Calculated properties

[HSE12] Bi3Sb5O4S8 (Imm2): strong-absorption onset (α = 10 μm⁻¹) = 1.383 eV, optical reflectance for 589 nm light = 49.08 %, index of refraction n for 589 nm light = 4.689, extinction coefficient at 589 nm = 2.114, index of refraction n for 193 nm light = 1.767, extinction coefficient at 193 nm = 2.534